Simulation summary

Formula	Space group	Case	Method	Remark	Result
BaPbO3	Imma	-0.5% uniaxial strain along [100]	r2SCAN meta-GGA	-	energy relative to the unstrained cell 0.262 meV/atom; uniaxial stress, positive in tension -0.831 GPa
Sc2AlN3	Immm	+0.5% biaxial strain in the (001) plane	PET-OMat-S (machine-learned potential)	-	energy relative to the unstrained cell 0.781 meV/atom; mean in-plane stress, positive in tension 2.356 GPa
Ga5AlN6	Cm, No. 8	uniaxial strain ε = -1.2% along [010]	GFN1-xTB (tight binding)	-	energy relative to the unstrained cell 0.843 meV/atom; uniaxial stress, positive in tension -1.747 GPa
WMoTe4	P2_1/m, No. 11	uniaxial strain ε = +2.4% along [100]	PBE+D3(BJ)	-	energy relative to the unstrained cell 5.801 meV/atom; uniaxial stress, positive in tension 3.077 GPa
ScInO3	R3c, No. 161	(0001) plane strained biaxially by -1.5%	DFT (PBE)	-	energy relative to the unstrained cell 5.614 meV/atom; mean in-plane stress, positive in tension -4.813 GPa
InAl5N6	Cm, No. 8	uniaxial strain ε = -1.5% along [100]	DFT (PBEsol)	-	energy relative to the unstrained cell 2.262 meV/atom; uniaxial stress, positive in tension -4.194 GPa
WMoO6	Pmm2, No. 25	+3.38% shear, axes [010] and [100]	SevenNet-l3i5 (machine-learned potential)	-	energy relative to the unstrained cell 3.062 meV/atom; shear stress 1.996 GPa
corundum-type Ga2O3	-	uniaxial strain ε = +2.4% along [11-20]	GFN1-xTB (tight binding)	-	energy relative to the unstrained cell 2.386 meV/atom; uniaxial stress, positive in tension 3.072 GPa
ScInGa2O6	R3, No. 146	(0001) plane strained biaxially by +0.75%	PET-MAD-S 1.6 (machine-learned potential)	-	energy relative to the unstrained cell 1.476 meV/atom; mean in-plane stress, positive in tension 2.968 GPa
MoAlGe	P3_212, No. 153	(0001) plane strained biaxially by -1.2%	CHGNet 0.3.0 (machine-learned potential)	-	energy relative to the unstrained cell 1.434 meV/atom; mean in-plane stress, positive in tension -1.177 GPa
LaYAl2O6	P4/mmm, No. 123	(001) plane strained biaxially by +1.5%	DFT (PBE)	-	energy relative to the unstrained cell 5.443 meV/atom; mean in-plane stress, positive in tension 5.447 GPa
ScIn3O6	R3, No. 146	-3% strain along the [0001] axis, no transverse cell relaxation	DFT (PBEsol)	doubtful	energy relative to the unstrained cell 8.330 meV/atom
TaNbCo6	P4/mmm, No. 123	+2.25% shear, axes [110] and [001]	MACE-MPA-0 (machine-learned potential)	-	energy relative to the unstrained cell 2.831 meV/atom; shear stress 3.307 GPa
FeZn13	C2/m	-1% biaxial strain in the (001) plane	MACE-MPA-0 (machine-learned potential)	-	energy relative to the unstrained cell 1.099 meV/atom; mean in-plane stress, positive in tension -1.233 GPa
Sr2SnTiO6	I4/m, No. 87	(100) plane strained biaxially by -1%	rigid-ion Morse (force field)	doubtful	energy relative to the unstrained cell 2.654 meV/atom; mean in-plane stress, positive in tension -3.389 GPa
WAl4	Cm, No. 8	(010) plane strained biaxially by +0.5%	PET-OMat-S (machine-learned potential)	-	energy relative to the unstrained cell 0.630 meV/atom; mean in-plane stress, positive in tension 1.240 GPa
Sn2GeSi	P3m1	-0.75% biaxial strain in the (0001) plane	GFN1-xTB (tight binding)	-	energy relative to the unstrained cell 1.092 meV/atom; mean in-plane stress, positive in tension -0.848 GPa
Ga2SeS	-	two-dimensional (2D) nanosheet, uniaxial strain ε_xx = +1%, x ∥ shortest lattice vector	PBE+D3(BJ)	-	energy relative to the unstrained cell 0.727 meV/atom; uniaxial stress, positive in tension 0.770 N/m
TaMo2B6	P6/mmm, No. 191	+4.5% shear, axes [11-20] and [1-100]	DFT (PBEsol)	doubtful	energy relative to the unstrained cell 11.60 meV/atom
Cd5SeTe4	R3m, No. 160	(0001) plane strained biaxially by -1.2%	PET-OMat-S (machine-learned potential)	-	energy relative to the unstrained cell 2.220 meV/atom; mean in-plane stress, positive in tension -0.840 GPa
Sn2P	I4_1/amd, No. 141	(001) plane strained biaxially by +1.5%	PET-MAD-S 1.6 (machine-learned potential)	-	energy relative to the unstrained cell 3.096 meV/atom; mean in-plane stress, positive in tension 1.389 GPa
TaMoC2	R-3m	+3.6% biaxial strain in the (10-10) plane, other dimensions held	r2SCAN meta-GGA	doubtful: it includes the strain energy of another functional's geometry	energy relative to the unstrained cell 37.95 meV/atom
Zr4Al3C6	P6_3/mmc, No. 194	+3.6% shear, axes [0001] and [11-20]	MACE-MPA-0 (machine-learned potential)	-	energy relative to the unstrained cell 7.506 meV/atom; shear stress 5.378 GPa
Mg2Pt2TlHgSi2	P3m1, No. 156	under biaxial strain of +2.4% in the (0001) plane, other dimensions fixed	SevenNet-l3i5 (machine-learned potential)	-	energy relative to the unstrained cell 12.48 meV/atom; mean in-plane stress, positive in tension 3.783 GPa
PtPdAu6	P4/mmm, No. 123	(001) plane strained biaxially by -1.2%	MACE-MPA-0 (machine-learned potential)	-	energy relative to the unstrained cell 1.721 meV/atom; mean in-plane stress, positive in tension -1.374 GPa
PdNiGe2	Pmn2_1, No. 31	(001) plane strained biaxially by +3.6%	SevenNet-0 (machine-learned potential)	-	energy relative to the unstrained cell 10.55 meV/atom; mean in-plane stress, positive in tension 3.136 GPa
IrNi2Cu2Al5	Cm, No. 8	under biaxial strain of +2% in the (001) plane, other dimensions fixed	PET-OMat-S (machine-learned potential)	-	energy relative to the unstrained cell 10.52 meV/atom; mean in-plane stress, positive in tension 5.793 GPa
VMoN2	P-3m1, No. 164	+3% strain along the [0001] axis, no transverse cell relaxation	SevenNet-l3i5 (machine-learned potential)	-	energy relative to the unstrained cell 20.72 meV/atom; uniaxial stress, positive in tension 22.44 GPa
Ga3AlO6	Cm, No. 8	+3.6% strain along the [100] axis, no transverse cell relaxation	DFT (PBEsol)	-	energy relative to the unstrained cell 8.867 meV/atom; uniaxial stress, positive in tension 7.987 GPa
CuH2AsO4	Pna2_1, No. 33	uniaxial strain ε = -1.5% along [010]	DFT (PBE)	-	energy relative to the unstrained cell 0.186 meV/atom; uniaxial stress, positive in tension -0.335 GPa
hexagonal ZnSe	-	under biaxial strain of +1.5% in the (0001) plane, other dimensions fixed	DFT (PBEsol)	-	energy relative to the unstrained cell 4.276 meV/atom; mean in-plane stress, positive in tension 2.166 GPa
Pb2Ti2P3F3	Pmmm, No. 47	(001) plane strained biaxially by -3%	SevenNet-0 (machine-learned potential)	-	energy relative to the unstrained cell 16.72 meV/atom; mean in-plane stress, positive in tension -5.316 GPa